Simulation summary

When the (100) surface of CdZn4S5 [I-4m2] (7.8 Å film) is calculated with LDA, the EA is 4.03 eV.
We ran LDA on the (010) surface of GeO4Sn [Cmmm] (10.0 Å thick film) and found that its EA is 6.62 eV.
When the (110) surface of Na2LiGaAs2 [Cmce] (4.6 Å film) is calculated with LDA, the EA is 3.05 eV.
We ran PBEsol on the (100) surface of lead cadmium telluride Pb3CdTe4 [C2/m] (21.9 Å thick film) and found that its EA is 3.62 eV.
We ran HSE06@PBE on the (10-10) surface of lithium gallium sulfide LiGaS2 [P-3m1] (15.3 Å thick film) and found that its EA is 4.59 eV.
When a sheet of delta-GaSe [P63mc] (1 layer) is calculated with HSE06@PBE, the EA is 3.33 eV. Experiment gives GaSe (phase not stated) an electron affinity of 3.35 eV.
We ran PBE on the (11-20) surface of AsIn2Sb [P3m1] (9.1 Å thick film) and found that its EA is 4.02 eV.
When a two-dimensional crystal of Sb2SnTe4 [R-3m] (1 layer thick) is calculated with HSE03, the EA is 4.27 eV.
We ran r2SCAN on the (11-20) surface of CGeSi2 [P3m1] (6.8 Å thick film) and found that its EA is 4.35 eV.
We ran r2SCAN on the (11-20) surface of magnesium beryllium arsenide MgBe2As2 [P-3m1] (3.8 Å thick film) and found that its EA is 3.30 eV.
When a two-dimensional crystal of indium gallium selenide InGaSe2 [R3m] (4 monolayers) is calculated with PBE+D3(BJ) (remark: doubtful), the EA is 4.40 eV.
We ran PBE0@PBE on the (100) surface of hafnium zirconium oxide HfZrO4 [Pmmn] (3.6 Å thick film) and found that its EA is 1.41 eV.
We ran PBE0@PBE on the (110) surface of zinc-blende GaP [F-43m] (11.7 Å film) and found that its EA is 3.58 eV. Measurements on it find an electron affinity of 3.45 eV (single crystal, (110) face, cleaved surface, approximate preliminary value, photoemission).
When the (110) surface of zinc tin antimonide ZnSnSb2 [I-42d] (8.9 Å thick film) is calculated with r2SCAN, the EA is 4.50 eV.
When the (001) surface of periclase (MgO) (12.6 Å thick film) is calculated with r2SCAN, the EA is 1.12 eV. Experimentally, MgO (Fm-3m) has an electron affinity of 1.2 eV.
When the (001) surface of scandium aluminum oxide ScAlO3 [C2/m] (5.8 Å thick film) is calculated with PBE, the EA is 3.09 eV.
We ran PBE on the (110) surface of LiH [Fm-3m] (7.0 Å film) and found that its EA is 1.24 eV.
When the (11-20) surface of calcium zinc antimonide CaZn2Sb2 [P-3m1] (4.4 Å thick film) is calculated with PBEsol, the EA is 3.36 eV.
When the (111) surface of Na2O [Fm-3m] (16.0 Å film) is calculated with PBEsol, the EA is 1.41 eV.
We ran rev-vdW-DF2 on a film with its surfaces parallel to the (110) planes of tin lead sulfide SnPbS2 (parent-cubic {100} orientation, with a thickness of about 12 Å) and found that its EA is 3.33 eV.
We ran PBE on a sheet of SnGeSeO3 and found that its EA is 4.88 eV.
We ran r2SCAN on the (11-20) surface of Ba2CLi2S [P-6m2] (8.3 Å thick film) and found that its EA is 1.97 eV.
When the (100) surface of t-O2Zr (3.6 Å thick film) is calculated with PBE, the EA is 2.84 eV. Experiment gives O2Zr (phase not stated) an electron affinity of 2.5 eV.
When a (0001) film of SrCd2P2 (about 15 Å thick (on the ordered crystal's own axes), with Pb for the outermost Cd) is calculated with PBEsol, the EA is 3.22 eV.
When the (110) surface of Na3Li3Cl4I2 [P2/m] (3.5 Å film) is calculated with HSE06@PBE, the EA is 2.25 eV.
We ran rSCAN on the (111) surface of c-Si (12.5 Å film with H-terminated surfaces) and found that its EA is 3.79 eV.
We ran HSE06@PBE on the (110) surface of SiO2 [I-4] (6.3 Å film) and found that its EA is 4.21 eV. When SiO2 (phase not stated) is measured, the electron affinity is 0.9 eV.
When a sheet of SnGeSeTe [Pmc21] (4 layers) is calculated with LDA (remark: doubtful), the EA is 4.00 eV.
We ran LDA on the (101) surface of thallium gallium telluride TlGaTe2 [I4/mcm] (7.9 Å thick film) and found that its EA is 4.17 eV.
When the (11-20) surface of potassium yttrium sulfide KYS2 [R-3m] (4.0 Å thick film) is calculated with HSE06@PBE, the EA is 1.95 eV.
When the (110) surface of cubic K2SiF6 [Fm-3m] (5.7 Å film) is calculated with PBE0@PBE, the EA is 0.85 eV.
We ran HSE06@PBE on a two-dimensional crystal of gallium sulfide GaS [P-6m2] (2 monolayers) and found that its EA is 3.65 eV.